{"compound": "orthorhombic Sc2Ag3Ga2", "space_group": "Cmmm", "method": "DFT-r2SCAN", "closest Ga–Ga contact distance [Å]": 2.50, "shortest Ag–Ga distance [Å]": 2.67, "closest Ag–Ag contact distance [Å]": 2.72, "shortest Sc–Ga distance [Å]": 2.82}
{"compound": "orthorhombic CsCu2TaSe4", "space_group": "Ama2", "method": "r²SCAN+rVV10", "shortest Ta–Se distance [Å]": 2.40, "shortest Cu–Se distance [Å]": 2.43, "shortest Cs–Se distance [Å]": 3.61}
{"compound": "trigonal YAgAu2Ga2", "space_group": "P-3m1", "method": "DFT-r2SCAN", "shortest Au–Ga distance [Å]": 2.57, "shortest Ag–Ga distance [Å]": 2.92, "shortest Y–Au distance [Å]": 3.13}
{"compound": "tetragonal LaPdCuGe2", "space_group": "I-4m2", "method": "DFT-r2SCAN", "shortest Cu–Ge distance [Å]": 2.50, "shortest Pd–Ge distance [Å]": 2.50, "shortest La–Ge distance [Å]": 3.30}
{"compound": "orthorhombic Sr2CuZn3", "space_group": "Fmmm", "method": "DFT-r2SCAN", "shortest Cu–Zn distance [Å]": 2.50, "shortest Sr–Zn distance [Å]": 3.32}
{"compound": "cubic HfZrRuRh", "space_group": "F-43m", "method": "DFT-r2SCAN", "shortest Hf–Rh distance [Å]": 2.82, "shortest Hf–Ru distance [Å]": 2.82, "shortest Zr–Ru distance [Å]": 2.82}
{"compound": "triclinic TlUH2Br8", "space_group": "P-1", "method": "r²SCAN+rVV10", "shortest H–Br distance [Å]": 1.45, "shortest U–Br distance [Å]": 2.65, "shortest Tl–Br distance [Å]": 3.26}
{"compound": "Zr3Rh5Si2", "space_group": "P4/mbm", "method": "DFT-r2SCAN", "shortest Rh–Si distance [Å]": 2.43, "shortest Zr–Si distance [Å]": 2.69, "shortest Zr–Rh distance [Å]": 2.77}
{"compound": "orthorhombic Nb3MoRu", "space_group": "Cmcm", "method": "DFT-r2SCAN", "shortest Nb–Ru distance [Å]": 2.74, "shortest Nb–Mo distance [Å]": 2.75}
{"compound": "orthorhombic MnRu6Si5", "space_group": "Cmmm", "method": "DFT-r2SCAN", "shortest Ru–Si distance [Å]": 2.48, "shortest Mn–Ru distance [Å]": 2.56}
{"compound": "orthorhombic Cs2CuAs", "space_group": "Cmcm", "method": "r²SCAN+rVV10", "shortest Cu–As distance [Å]": 2.32, "shortest Cs–Cu distance [Å]": 3.57}
{"compound": "hexagonal LaGaSb2", "space_group": "P6/mmm", "method": "r²SCAN+rVV10", "closest Ga–Ga contact distance [Å]": 2.46, "shortest Ga–Sb distance [Å]": 2.87, "closest Sb–Sb contact distance [Å]": 3.11, "shortest La–Sb distance [Å]": 3.26}
{"compound": "rhombohedral ZnSiF6", "space_group": "R-3", "method": "DFT-r2SCAN", "shortest Si–F distance [Å]": 1.69, "shortest Zn–F distance [Å]": 2.02}
{"compound": "Sn3(P2O7)2", "space_group": "P-1", "method": "r²SCAN+rVV10", "shortest P–O distance [Å]": 1.49, "shortest Sn–O distance [Å]": 2.00}
{"compound": "monoclinic In3NpCl7", "space_group": "Cm", "method": "r²SCAN+U", "shortest Np–Cl distance [Å]": 2.63, "shortest In–Cl distance [Å]": 2.77}
{"compound": "orthorhombic Ca6Bi3O", "space_group": "Cmc21", "method": "r²SCAN+rVV10", "shortest Ca–O distance [Å]": 2.23, "shortest Ca–Bi distance [Å]": 3.11}